Be2Si2SbAs3 in C2 | PBEsol0 | median optical transition energy E_med: 5.539 eV
Li3BiO4 in Fmmm | HLE16 | median optical transition energy E_med: 4.805 eV
ordered MgAs₀.₅P₃.₅ in P1 | evGW0@r2SCAN | median optical transition energy E_med: 5.358 eV
Al3GaSe2S2Te2 in P1 | HSE12 | median optical transition energy E_med: 6.814 eV